Computed values

compound  symmetry  system  functional  calculated band gap [eV]
CdZn2Se3  P21/m, No. 11  -  r²SCAN+D3(BJ)  1.50
Pd6NiAl2  Fmmm  (010) surface, 10.3 Å film  HSE06  0.00
ordered Hf0.5Ti0.5Si2  Pmma, No. 51  (100) surface, film thickness 9.0 Å  HSE06  0.00
SnZnTe2  Pmmn, No. 59  -  HSE06  0.00
Rh2Pd13  P-1, No. 2  -  HSE06  0.00
Ag2PdO2  C2/m, No. 12  (110) surface, film thickness 11.3 Å  mBEEF  0.47
MgScCu2  -  thin film exposing the (10-10) face, ≈11-Å-thick layer with the outermost Cu substituted by Au, indices in the ordered crystal's lattice basis  HISS+SOC  0.00
Zn6S5Se  P31m, No. 157  (10-10) surface, film thickness 5.7 Å  LDA  2.51
Ce2Si7  Cmmm, No. 65  (110) surface, film thickness 11.4 Å  r2SCAN  0.00
SrRuSn3  I4mm, No. 107  (100) surface, film thickness 4.8 Å  HSE06  0.00
MnCo4Ge6  I-42m, No. 121  -  HISS  0.00
calcium peroxide  C2/c, No. 15  (010) surface, film thickness 8.9 Å  WC  2.39
VNi  P4/nmm, No. 129  (101) surface, film thickness 10.3 Å  HSE06  0.00
Co2Ag3Cu  P3m1, No. 156  (11-20) surface, film thickness 6.7 Å  PBEsol  0.00
IrPd2Zn5  I4/mmm, No. 139  (100) surface, film thickness 3.9 Å  HSE06  0.00
Ca3SnSe4  -  thin film exposing the (110) face, t_film ≈ 12 Å, surface ∥ parent {100}_cubic, outermost Ca → Mg  HISS  1.73
Sc3Ru2Co  -  thin film exposing the (110) face, t_film ≈ 9 Å, surface ∥ parent {110}_cubic, outermost Co → Rh  r2SCAN  0.00
ordered PbSi3.5Ge0.5  Cm, No. 8  -  r2SCAN  0.00
Zn4O3S  I-42m, No. 121  (100) surface, film thickness 11.9 Å  HSE12s  1.12
Na4Al2Sc2Te3Se5  Cm, No. 8  -  HSE06  1.08
FeCo4Ni8  C2/m, No. 12  (100) surface, film thickness 3.9 Å  PBEsol+DMFT  0.00
Cs2TcF6  P-3m1, No. 164  -  r²SCAN+SOC  0.00
CaAu5Ge2  Immm, No. 71  -  HSE06  0.00
CsPbAs  R3m, No. 160  (010) surface, film thickness 15.3 Å  HISS  0.87
RbBr2Cl  Cm, No. 8  -  HSE06  3.37
Ca6AuSb2  P-62m, No. 189  -  HISS  0.00
PtCuAl4  C2/m, No. 12  (100) surface, film thickness 20.2 Å  PBEsol  0.00
V6Ga2C  -  thin film exposing the (101) face, ~9 Å thick, indexed on the ordered crystal's axes  r2SCAN  0.00
calcium nitride chloride  P63/mmc, No. 194  (11-20) surface, film thickness 9.0 Å  HISS  2.46
Tl2SeCl2Br4  I4/m, No. 87  (101) surface, film thickness 11.6 Å  HSE06  2.67
Sr2OSe  Cmcm  -  GAM  1.73
Ta3Ru4Al  P4/mmm, No. 123  (110) surface, film thickness 10.8 Å  MS-PBEl  0.00